Simulation summary

formula & symmetry & system & theory & remark & result & observed \\
\hline
ZnIn2GeN4 & #121 & - & r²SCAN & - & magnetic moment 0.00 μB/atom & - \\
Cs3AlO3 & C2/m & - & r²SCAN & - & formation energy -2.08 eV/atom & - \\
MnAl3Sb3Se & #25 & - & HSE06 & - & volume 28.4 Å³/atom & - \\
SnICl & Pnma & - & r²SCAN & - & hole mass in the heaviest direction 3.30 mₑ; holes' distance to the next band at their edge 0.10 eV; holes' least distance to the next band, among the states near their edge 0.00 eV; distance from the holes' edge to the other spin's 0.00 eV & - \\
LiSr2AgB2S6 & #14 & - & r²SCAN & - & bulk modulus 34 GPa & - \\
neodymium tungsten chromium boride Nd3WCr2B12 & #65 & (133) facet & r²SCAN & - & surface energy 2.24 J/m2 & - \\
TlTaO3F2 & #9 & - & G0W0@r²SCAN & - & electrons' onset of fast impact ionisation by G0W0 8.7 eV; calculated band gap by G0W0, as the ionisation rates use it 3.31 eV; holes' onset of fast impact ionisation by G0W0 5.9 eV; lifetime of electrons 15 eV above the conduction bottom by G0W0 1.97 fs & - \\
Bi4As4O11S & Pc & start: r²SCAN & GW (G0W0@r²SCAN) & - & calculated band gap 3.73 eV & - \\
nickel zirconium sulfide Ni6Zr7S14 & #143 & start: r²SCAN, carriers: electrons & G0W0@r²SCAN, with spin-orbit coupling where it matters, averaged at 300 K, over all directions & - & mean electron mass by G0W0 1.22 mₑ & - \\
sodium lanthanum antimonide Na6LaSb3 & #71 & - & strained cells' levels (r²SCAN, without spin-orbit coupling) & - & electrons' deformation potential 0.9 eV & - \\
Sc3Os4In intermetallic & #229 & - & r²SCAN & - & largest atomic moment 0.34 μB; magnetisation 0.12 T; size of the spin polarisation at Fermi level 17 %; lead of parallel spins over the best other order 8 meV per magnetic atom & - \\
SiS2F12 & #58 & - & HSE06 & - & calculated least direct gap 7.46 eV & - \\
Ni3Pd4 intermetallic & #12 & - & phonons alone in PBEsol, with the spins held in order, at 300 K & - & phonon-limited mean free path of electrons at 300 K 53.7 nm; phonon-limited resistivity at 300 K 3.10 μΩ cm & - \\
sodium nickel hafnium oxide Na2NiHfO4 & #13 & - & r²SCAN+U & - & volume 11.3 Å³/atom & - \\
silver indium phosphide Ag10In6P7 & #115 & - & r²SCAN & - & calculated band gap 0.00 eV & - \\
WMoSi2P6 & P-3m1 & - & rev-vdW-DF2 & - & magnetic moment 0.00 μB/atom & - \\
Cs4Pd intermetallic & #229 & - & r²SCAN+rVV10 & - & plasma frequency along a 1.17 eV; plasma frequency along b 1.17 eV; plasma frequency along c 1.17 eV; highest plasma frequency of any direction 1.17 eV & - \\
Bi4Ta6Nb12O13 & P4/mmm & - & r²SCAN & the magnetic order is undecided & largest atomic moment 0.24 μB; size of the spin polarisation at Fermi level 5 %; lead of parallel spins over the best other order 2 meV per magnetic atom & - \\
magnesium cadmium selenide MgCdSe4 & #14 & - & HSE06 & - & calculated least direct gap 2.07 eV & - \\
Cu2Ti3Nb2O12 & P-1 & - & HSE06 & - & calculated least direct gap 2.05 eV; calculated band gap with spin-orbit coupling 1.99 eV; density 4.62 g/cm³; energy above competing phases 49 meV/atom & - \\
Ag2MgGeTe4 & #166 & - & r²SCAN+rVV10 & - & shear modulus 20 GPa; Young's modulus 54 GPa & - \\
cadmium indium lead phosphide CdIn2PbP4 & #82 & - & r²SCAN+rVV10 & - & magnetic moment 0.00 μB/atom & - \\
TaBS & #164 & - & r²SCAN & - & shear modulus 37 GPa; Young's modulus 91 GPa & - \\
silver iridium oxide AgIr3O8 & #3 & - & r²SCAN & - & density 10.19 g/cm³; energy above competing phases 91 meV/atom; cohesive energy 4.57 eV/atom; states at Fermi level 0.54 per eV per atom & - \\
rubidium niobium telluride RbNbTe2 & #194 & - & r²SCAN+rVV10 & - & density 6.18 g/cm³; energy above competing phases 72 meV/atom; cohesive energy 3.93 eV/atom & - \\
ZnBe4Te5 & I-4m2 & - & r²SCAN & - & formation energy -0.47 eV/atom & - \\
spinel AgIn5S8 & - & - & r²SCAN+rVV10 & - & density 4.90 g/cm³; energy above competing phases -20 meV/atom; cohesive energy 3.64 eV/atom & Ag0.5In2.5S4 (alloy, spinel, Fd-3m): density 4.92 g/cm³ (X-ray density) \\
Zn2GeON2 & #119 & - & r²SCAN & - & electronic permittivity by r2SCAN 5.27 & - \\
Cs5ScWO4(BO3)2 & #4 & - & r²SCAN & - & formation energy -2.53 eV/atom & - \\
Zn4SbAsI2 & #121 & (103) facet & r²SCAN+rVV10 & - & surface energy 0.42 J/m2 & - \\
rhodium tin germanide Rh3Sn2Ge & #174 & spin-orbit: if heavy & the bands' velocities (r²SCAN, with PBEsol's spin-orbit correction) & - & plasma energy in r2SCAN 5.40 eV & - \\
lead copper gallium oxide Pb2CuGaO4 & #14 & - & r²SCAN+U & - & density 8.21 g/cm³; energy above competing phases 75 meV/atom & - \\